Calculated properties

Within harmonic transition-state theory on RPBE//rev-vdW-DF2, the reaction HI* → H* + I* on Rh(111) precovered with 1.3 hfac per nm² (1.57 nm² cell, hfac: hexafluoroacetylacetonate) (remark: the saddle is mainly another motion than the bond's breaking) is found to have a log10(k<sub>f</sub>/s⁻¹) at 200 °C of 11.2, a log10(k<sub>f</sub>/s⁻¹) at 300 °C of 11.5, a log10(k<sub>f</sub>/s⁻¹) at 400 °C of 11.7 and a log10(k<sub>rev</sub>/s⁻¹) at 300 °C, per site at unit coverages of -2.9.
Within harmonic transition-state theory on r2SCAN+rVV10//rev-vdW-DF2, the reaction HI* + Cl* → HCl* + I* on Ir(111) precovered with 7.8 Cl per nm² (periodic surface cell of 1.03 square nanometres) (remark: the same calculation in rev-vdW-DF2 missed its lab check on clean surfaces' barriers; the layer rearranges into a higher form than its reference, and a lower one may exist; the barrier may be too high, as the path starts above the reactants' lowest state; the search may have missed a lower arrangement of the layer) is found to have a log₁₀(k<sub>1</sub>/s⁻¹), forward step, per site with θ = 1 for each adsorbed reactant, T = 200 °C of 0.6, a log₁₀(k<sub>1</sub>/s⁻¹), forward step, per site with θ = 1 for each adsorbed reactant, T = 300 °C of 2.6, a log₁₀(k<sub>1</sub>/s⁻¹), forward step, per site with θ = 1 for each adsorbed reactant, T = 400 °C of 4.0 and a log10(k<sub>rev</sub>/s⁻¹) at 300 °C, per site at unit coverages of -4.9.
the reaction Ru(C2H5)(Cp)* → Ru(Cp)* + C2H5* on Ru(10-11) was studied in harmonic transition-state theory on RPBE//rev-vdW-DF2 (remark: an adsorbate's ring lies on the surface, and has nearly left its metal; the barrier may be too low, as DFT didn't follow the whole path; the barrier may be far too high, as the path may not begin at the reactant's lowest pose), where its log10(k<sub>f</sub>/s⁻¹) at 200 °C equals 5.4, its log10(k<sub>f</sub>/s⁻¹) at 300 °C equals 6.6 and its log10(k<sub>f</sub>/s⁻¹) at 400 °C equals 7.4.
Within harmonic transition-state theory on optB88-vdW//rev-vdW-DF2, the reaction MoHCp2* → MoH(Cp)* + (Cp)* on Mo(321) (remark: the same calculation in rev-vdW-DF2 missed its lab check on barriers; an adsorbate's ring lies on the surface, and has nearly left its metal) is found to have a log10(k<sub>f</sub>/s⁻¹) at 200 °C of 10.9, a log10(k<sub>f</sub>/s⁻¹) at 300 °C of 11.2 and a log10(k<sub>f</sub>/s⁻¹) at 400 °C of 11.5.